Calculated properties

formula  space group  case  functional  result
CuTiGe  I4/mmm, #139  Ga dopant on a Ge site, 1/18 substitution  DFT-LDA  electronic DOS in a window of about ±0.4 eV centered on the Fermi energy 0.459 states/eV per atom
La2AgF8  C2/m, #12  Ca dopant on a La site, 1/6 substitution  optB88-vdW  electronic DOS in a window of about ±0.4 eV centered on the Fermi energy 0.216 states/eV per atom
Al4NAs3  C2  neutral As vacancy (site 1 of 2), 48-atom cell  BEEF-vdW  electronic DOS in a window of about ±0.4 eV centered on the Fermi energy 0.083 states/eV per atom
In6Ga2Te6SeS  P1, #1  -  DFT-LDA  electronic DOS in a window of about ±0.4 eV centered on the Fermi energy 0.403 states/eV per atom
Ca2Pt3CuAl4  P-4m2, #115  neutral Al-on-Pt antisite (4-fold site), cell size N_atoms = 30  HSE12  electronic DOS in a window of about ±0.4 eV centered on the Fermi energy 0.358 states/eV per atom
Ag2NiGaF8  Cmmm, #65  Pd dopant on an Ag site, 1/4 substitution  DFT-LDA  electronic DOS in a window of about ±0.4 eV centered on the Fermi energy 0.537 states/eV per atom; spin polarization around the Fermi energy -19.74 %; total spin magnetic moment of the cell 1.965 μ_B; largest on-site spin moment 1.577 μ_B
SrCaIrRh3  R3m, #160  -  MS-B86bl  electronic DOS in a window of about ±0.4 eV centered on the Fermi energy 1.027 states/eV per atom
CaYNi2As2  P63/mmc, #194  neutral Y-on-Ca antisite, cell size N_atoms = 36  DFT (r2SCAN)  electronic DOS in a window of about ±0.4 eV centered on the Fermi energy 0.476 states/eV per atom